Calculated properties

With r2SCAN+DMFT at 600 K with a fixed double counting, paramagnetic, we obtain for FeBe₂ in Fd-3m, cubic (double counting: fixed, bands: r2scan, kelvin: 600) a band gap of the paramagnetic state from DMFT of 0.0 eV, a largest long-time local moment (z component, paramagnetic DMFT) of 0.90 μ_B and a largest instantaneous local magnetic moment along one axis from DMFT of 1.87 μ_B. As measured, FeBe2 (P63/mmc) has a band gap of 0 eV (a metal, no gap). With PBEsol+DMFT at 600 K, paramagnetic, we obtain for SrRuN in P4₂/mmc, tetragonal (double counting: following, bands: pbesol, kelvin: 600) a band gap of the paramagnetic state from DMFT of 0.0 eV, a DMFT mass renormalization of 1.33, a γ_DMFT per f.u. of 5.6 mJ/(mol K²), a largest long-time local moment (z component, paramagnetic DMFT) of 0.27 μ_B and a largest instantaneous local magnetic moment along one axis from DMFT of 1.56 μ_B. With PBEsol+DMFT at 600 K with a fixed double counting, paramagnetic, we obtain for MnCoGa₄ in P4/mmm, tetragonal (double counting: fixed, bands: pbesol, kelvin: 600) a band gap of the paramagnetic state from DMFT of 0.0 eV, a long-time local moment from DMFT of 2.50 μ_B and an instantaneous local moment from dynamical mean-field theory of 2.95 μ_B. With PBEsol+DMFT at 600 K with a fixed double counting, paramagnetic, we obtain for NiPd₃Cu₂ in P-3m1, trigonal (double counting: fixed, bands: pbesol, kelvin: 600) a band gap of the paramagnetic state from DMFT of 0.0 eV, a DMFT mass renormalization of 2.02, a γ_DMFT per f.u. of 48.9 mJ/(mol K²), a largest long-time local moment (z component, paramagnetic DMFT) of 0.67 μ_B and a largest instantaneous local magnetic moment along one axis from DMFT of 1.07 μ_B.